Calculated properties

We ran r2SCAN on tetragonal Pt$_9$Sc$_2$Ta in P4/mmm, No. 123 and found that its scandium 3d density of states at the Fermi energy per eV per scandium atom is 0.041, its tantalum 5d density of states at the Fermi energy per eV per tantalum atom is 0.097 and its platinum 5d density of states at the Fermi energy per eV per platinum atom is 0.38.
We ran r2SCAN on BaAgZnF6 in C2 and found that its number of 4d electrons per silver atom in filled states is 9.3, its VBM-referenced center of mass of the occupied Ag 4d partial DOS is -2.33 eV, its number of 5p electrons per barium atom in filled states is 5.9, its VBM-referenced center of mass of the occupied Ba 5p partial DOS is -9.98 eV, its number of 3d electrons per zinc atom in filled states is 10 and its VBM-referenced center of mass of the occupied Zn 3d partial DOS is -3.33 eV.
When monoclinic HfSc$_2$Se$_4$ in C2/m, No. 12 is calculated with r2SCAN, the ρλ product along the least favorable axis is 92.3 ×10⁻¹⁶ Ω m².
We ran r²SCAN shifted to the HSE06 gap on cubic K$_2$NpO$_6$Y in Fm$\bar{3}$m, No. 225 and found that its long-wavelength refractive index is 2.01, its electronic contribution to the dielectric constant is 4.04, its n(589 nm) is 2.08, its Abbe value is 18, its direct-transition absorption onset at α = 1 × 10⁴ cm⁻¹ is 3.94 eV and its calculated absorption onset relative to the band gap is 0.84 eV.
We ran r2SCAN on monoclinic CaIn$_2$La$_2$Ni$_4$ in C2/m, No. 12 and found that its number of 5s electrons per indium atom in filled states is 1.3, its centre of gravity of the occupied In 5s states with respect to the Fermi energy is -6.12 eV, its number of 5p electrons per indium atom in filled states is 2.5 and its centre of gravity of the occupied In 5p states with respect to the Fermi energy is -2.41 eV.
When Li2YScPd2Sn2 in P-4m2 is calculated with HSE06, the calculated E$_{gap}$ is 0.38 eV.
When tetragonal Ni$_3$Pt$_4$Rh in I4/mmm, No. 139 is calculated with r2SCAN, the μ_0M_s is 0.53 T and the spin polarization at the Fermi level is -28 %.
We ran r2SCAN on stannite copper zinc tin sulfide and found that its average Bader volume of Cu is 13.9 Å3, its average Bader volume of Zn is 13.2 Å3, its average Bader volume of Sn is 18.6 Å3 and its average Bader volume of S is 24.7 Å3.
We ran r2SCAN on rhombohedral CuPdZn$_6$ in R$\bar{3}$m, No. 166 and found that its imaginary part of the dielectric constant due to interband transitions at 0.5 eV is 18, its imaginary part of the dielectric constant due to interband transitions at 0.75 eV is 11, its imaginary part of the dielectric constant due to interband transitions at 1 eV is 4.7, its imaginary part of the dielectric constant due to interband transitions at 1.25 eV is 4.3, its imaginary part of the dielectric constant due to interband transitions at 1.5 eV is 5.1 and its imaginary part of the dielectric constant due to interband transitions at 2 eV is 16.
We ran r2SCAN on KAg2Be2F7 in R32 and found that its electron effective mass for density of states calculations is 0.95 m₀, its effective density of states for electrons at T = 300 K is 2.3e+19 cm^-3, its energy offset of the second conduction band from the first is 4.33 eV, its hole eff. mass is 31 m₀, its m$_h$* (DOS) is 31 m₀ and its effective density of states at the valence band edge at 300 K is 4.4e+21 cm^-3.
We ran r2SCAN on triclinic Al$_4$Au$_6$Ba in P1, No. 1 and found that its intraband plasma frequency is 3.16 eV, its v$_F$,rms is 5.44 ×10⁵ m/s, its ρ$_0$ × λ is 28.8 ×10⁻¹⁶ Ω m², its smallest intraband plasma frequency is 2.88 eV, its ω$_p$,max is 3.41 eV and its best-axis ρλ is 25.0 ×10⁻¹⁶ Ω m².
We ran r2SCAN on ScZr2Al in I-4m2 and found that its elastic constant C$_{11}$ is 134 GPa, its elastic constant C$_{12}$ is 79.5 GPa, its elastic constant C$_{13}$ is 55.6 GPa, its elastic constant C$_{33}$ is 141 GPa, its elastic constant C$_{44}$ is 56.8 GPa and its elastic constant C$_{66}$ is 75.3 GPa.
We ran r²SCAN+rVV10 on rhombohedral Br$_6$GeK$_2$Sn in R3, No. 146 and found that its V/N is 35.2 Å^3/atom.
We ran r²SCAN+U on rhombohedral Cr$_2$MnNiO$_6$ in R3, No. 146 and found that its effective density of states at the valence band edge at 300 K is 1.5e+21 cm^-3, its energy separation to the next valence band of the same spin is 0.01 eV and its depth of the opposite-spin valence-band top below the VBM is 0.75 eV.
We ran r2SCAN on Ru2HfGe in Fm-3m and found that its DOS at the Fermi level is 0.013 per eV per atom.
We ran r²SCAN+rVV10 shifted to the HSE06 gap on orthorhombic selenium monosulfide (SeS) in Fddd, No. 70 and found that its long-wavelength refractive index is 2.16, its electronic contribution to the dielectric constant is 4.65, its n(589 nm) is 2.35, its optical birefringence (λ → ∞) is 0.288, its refractive-index anisotropy at 589 nm is 0.427 and its direct-transition absorption onset at α = 1 × 10⁴ cm⁻¹ is 2.46 eV.